DFT results

MgGeO₃ (magnesium metagermanate) (space group Cm, no. 8)
functional: mBJ
hole mass (harmonic mean over directions): 5.896 m_e

Fe₆Sn₂GeSi₃ (space group P6̄m2, no. 187)
functional: PBEsol
remark: doubtful: the cell and its end members may not have kept one structure
energy of mixing from Fe2GeSi and Fe2SnSi in the P-6m2 structure: -20.40 meV/atom

matlockite-type BaFCl (space group P4/nmm), (100) surface, 10.9 Å film
functional: PBE
theoretical band gap: 4.86 eV

Co₃NiSi₈ (space group Pm3̄m, no. 221), neutral point defect Va(Si), 24-atom simulation cell, with respect to the elemental phases
functional: PBE
remark: doubtful: it includes the strain energy of another functional's geometry
defect formation energy: 2.11 eV

TaNbN (space group P31m), neutral N vacancy (site 2 of 2), 27-atom cell
functional: PBEsol
density of states within about 0.4 eV of the Fermi level: 0.464 states/eV per atom

ordered Hf₀.₂₅Zr₀.₇₅O₂ (space group Pmm2, no. 25), point defect Nb(Zr) (site 2 of 2), on 1 of 6 sublattice sites
functional: PBE
net spin moment of the cell: 1 μB
largest spin moment on one atom: 0.739 μB

HfZrTi₂O₈ (space group C222, no. 21)
functional: PBE
highest zone-centre vibration of the computed cell: 820.9 cm⁻¹

TaVNb₂S₈, free-standing 2D crystal
functional: PBEsol
density of states within about 0.4 eV of the Fermi level: 0.537 states/eV per atom
spin polarisation near the Fermi level: 16.90 %
largest spin moment on one atom: 1.100 μB

TiGeSi (010) surface (space group Fdd2, no. 43), 6.5 Å thick film
functional: vdW-DF-cx
density of states within about 0.2 eV of the Fermi level: 0.995 states/eV per atom

SnZrTeSSe₂, free-standing 2D crystal
functional: PBE
density of states within about 0.4 eV of the Fermi level: 0.186 states/eV per atom

SnGeSiN₄ (space group Pm, no. 6), point defect C(N) (site 8 of 8), dopant: C, 12.5%
functional: PBEsol
net spin moment of the cell: 1 μB
largest spin moment on one atom: 0.401 μB

AgAl₃ (space group C2/m, no. 12), point defect Au(Ag), on 1 of 9 sublattice sites
functional: LDA
remark: doubtful: it includes the strain energy of another functional's geometry
substitution energy: -0.48 eV

WSSe, neutral S-on-Se antisite in a sheet, 36-atom cell
functional: PBE
remark: doubtful
electron affinity: 3.93 eV

Ti₂CN (010) surface (space group Pmmn, no. 59), 8.5 Å thick film
functional: r²SCAN
work function: 3.38 eV

BaZrAl₄Si₃Ge (space group Pm, no. 6)
functional: MACE-MPA-0 (machine-learned potential)
bulk modulus: 70 GPa

InB₂P₃ (100) surface (space group Imm2, no. 44), 3.4 Å thick film
functional: LDA
ionization energy: 5.57 eV

Ir₂PtNiSi₄ (space group Pm, no. 6)
functional: PBE
density of states within about 0.4 eV of the Fermi level: 0.248 states/eV per atom

Ti2Mo2CN3 (space group Imm2), (100) surface, 7.2 Å film
functional: LDA
work function: 4.13 eV

Sn₂Si₆C₇Ge (space group P3m1, no. 156)
functional: MACE-MPA-0 (machine-learned potential)
elastic constant C44: 70.46 GPa
Poisson's ratio (Hill average): 0.269
Vickers hardness (empirical estimate): 12.28 GPa

TaNbAsP (010) surface (space group Imm2, no. 44), 8.5 Å thick film
functional: r²SCAN
surface energy: 2.70 J/m2

Cs₃RbLi₂In₂Cl₁₂ (space group R3m, no. 160)
functional: r²SCAN
mean electron mass: 0.85 m_e

GeC₇ (space group P4̄3m, no. 215), neutral point defect Va(C) (next to 3 C and 1 Ge), 64-atom simulation cell, Ge-rich chemical potentials
functional: r²SCAN
remark: doubtful
defect formation energy: 0.54 eV

GeSiC (space group Imm2, no. 44)
functional: PBEsol
density of states within about 0.2 eV of the Fermi level: 0.113 states/eV per atom

Nb2VCN2 (space group I4/mmm), neutral Nb vacancy, 30-atom cell, from the pure elements
functional: PET-OMat-S (machine-learned potential)
defect formation energy: 1.60 eV

Bi₃SbSe₃Te₃ (space group Pm, no. 6)
functional: PBE+D3(BJ)
lattice constant a: 7.272 Å
lattice constant b: 4.231 Å
lattice constant c: 10.13 Å
density: 7.457 g/cm³
mean distance to the nearest neighbour: 2.921 Å
β of the conventional cell: 102.0 °

CSi₇ (010) surface (space group Cm, no. 8), 5.4 Å thick film
functional: WC
work function: 4.98 eV

Pt2Se3S, sheet
functional: PBEsol
remark: doubtful
electron affinity: 4.58 eV

BiS₂ (bismuth disulfide) (space group C2/m, no. 12)
functional: PBEsol
volume: 23.1 Å³/atom

zinc blende indium antimonide (110) surface, 6.9 Å thick film
functional: revPBE
electron affinity: 4.14 eV
expt.: electron affinity 4.59 eV (single crystal, (110) face, photoelectric threshold minus gap)

ordered AlP₀.₅As₀.₅ (space group Cm, no. 8)
functional: PBE
lattice constant a: 6.884 Å
lattice constant b: 11.93 Å
lattice constant c: 6.882 Å
density: 2.989 g/cm³
mean distance to the nearest neighbour: 2.411 Å
β of the conventional cell: 109.4 °

CoCu₂ (space group I4/mmm, no. 139)
functional: r²SCAN
density of states within about 0.2 eV of the Fermi level: 0.648 states/eV per atom
mean Fermi velocity: 4.215 10⁵ m/s
spin polarisation near the Fermi level: -58.54 %
largest spin moment on one atom: 1.850 μB

HfMoN₂ (112̄0) surface (space group P6̄m2, no. 187), 7.2 Å thick film
functional: LDA
remark: doubtful: it includes the strain energy of another functional's geometry
surface energy: 1.68 J/m2